Calculated properties

M-phase (P21/c) HfO<sub>2</sub> (100) film with 6 layers of metal ions and vacuum on both sides, 2 O per face in a 27 Å² surface unit cell, each replaced with 2 F
functional: LDA on r²SCAN+rVV10 geometries
remark: not checked against measurements
surface energy (mean of both faces, relative to the crystal and free HF and H2O at 0 K): -0.83 J/m2
energy relative to the bulk monoclinic (P21/c) phase and free HF and H2O at 0 K: -235.7 meV per cation
energy change from the bare film (per O replaced by 2 F, taking up HF and giving off H2O, negative if favorable): -2.435 eV
magnitude of the difference between its faces' vacuum levels: 0.00 eV

unsupported 7-cation-layer ZrO<sub>2</sub> (110) slab cleaved from the tetragonal P42/nmc phase, indices in the a, b, c = 3.6, 3.6, 5.2 Å setting, adsorbate-free
functional: r²SCAN+rVV10
remark: not checked against measurements; it may have no barrier to the lower form; only metastable
surface energy (mean of both faces): 2.08 J/m2
energy relative to the bulk monoclinic (P21/c) phase: 551.8 meV per cation
energy above the lowest structure found for this film: 79 meV per cation
magnitude of the difference between its faces' vacuum levels: 0.01 eV

unsupported 3-cation-layer Hf<sub>0.5</sub>Zr<sub>0.5</sub>O<sub>2</sub> (001) slab cleaved from the tetragonal P42/nmc phase, indexed with a = 3.6 Å, b = 3.6 Å, c = 5.2 Å, alternating Hf/Zr layers, no adsorbates
functional: HSE06 on r²SCAN+rVV10 geometries
remark: not checked against measurements
surface energy (mean of both faces): 1.25 J/m2
energy relative to the bulk monoclinic (P21/c) phase: 793.5 meV per cation
energy of the crystal that it was cut from relative to the bulk monoclinic (P21/c) phase: 124.3 meV per cation
magnitude of the difference between its faces' vacuum levels: 0.01 eV

6-cation-layer unsupported (001) slab of anatase TiO<sub>2</sub> (space group I41/amd), biaxial strain ε = -2%, bare surfaces
functional: LDA on r²SCAN+rVV10 geometries
remark: not checked against measurements
surface energy (mean of both faces, relative to the equally strained crystal): 1.26 J/m2
magnitude of the difference between its faces' vacuum levels: 0.00 eV